Calculated properties

L12 TiZn3 (space group Pm-3m) by GGA-PBEsol -> calculated density 7.108 g/cm³, average nearest-neighbor distance 2.721 Å, a 3.849 Å, mean bond length between the Zn site and its 12 nearest neighbours 2.721 Å; vs measured: a = 3.94 Å (L1_2)
C15 Pd2Ca, under an applied pressure of 8 GPa by GGA-PBE -> density of states within about 0.2 eV of the Fermi energy 0.554 states/eV per atom
titanium palladium telluride TiPdTe4 (space group P2/m) by r2SCAN+rVV10 (remark: doubtful: it includes the strain energy of another functional's geometry) -> formation energy per atom -0.50 eV per atom
ordered In0.75Ga0.25Sb0.75As0.25 (space group Amm2) by GGA-PBE (remark: doubtful) -> density of states within about 0.2 eV of the Fermi energy 0.090 states/eV per atom
Ta2Hg2O7 pyrochlore by PW91+U -> electron band mass 0.19 m₀
GaCuSSe (space group P3m1) by r2SCAN+D3(BJ)-ATM -> density of states within about 0.2 eV of the Fermi energy 0.497 states/eV per atom
Pt2GeSi (space group Pmc21), +2% biaxial strain in the (001) plane by MACE-MPA-0 (machine-learned potential) -> energy difference ΔE with respect to the unstrained lattice 8.172 meV per atom, average in-plane normal stress (+ tensile, − compressive) 3.993 GPa
MnCu3 (space group Cmmm), +1.5% uniaxial strain along [010], other dimensions held by GGA-PBE (remark: not the ground state) -> computed E_gap 0.00 eV
copper indium telluride CuInTe2, two-dimensional structure by HSEsol -> VBM depth below vacuum 5.37 eV
HfZrTiN3 (space group P3m1), -3% biaxial strain in the (0001) plane by PET-OMAD-S (machine-learned potential) -> energy difference ΔE with respect to the unstrained lattice 24.78 meV per atom, average in-plane normal stress (+ tensile, − compressive) -12.90 GPa
potassium silver bromide KAgBr2 (space group P-3m1), under biaxial strain of -0.75% in the (0001) plane by GGA-PBEsol -> strain along the (0001) plane normal 0.643 %
intermetallic YTiFe2Co2 (space group Imm2) by MACE-MPA-0 (machine-learned potential) -> atomic volume 14.4 Å³ per atom